{"formula": "Na3AgIn2", "sg": "Fd-3m, cubic", "case": "Zn_Ag defect, on 1 of 4 sublattice sites", "xc": "PET-OMAD-S (machine-learned potential)", "energy of substitution [eV]": 0.21}
{"formula": "MgCd3O4", "sg": "Amm2, orthorhombic", "xc": "DFT-HSE06", "computed bandgap energy [eV]": 1.71}